{"formula": "substitutional Sn on Ti sites at the (113) twin boundary in C54 TiSi2", "case": "solute loading 1.4 atoms nm⁻², a the shortest axis, c the longest", "xc": "PBEsol", "remark": "not checked against measurements", "segregation energy relative to the equivalent site in bulk TiSi2 (negative if bound), most stable site [eV]": -1.93}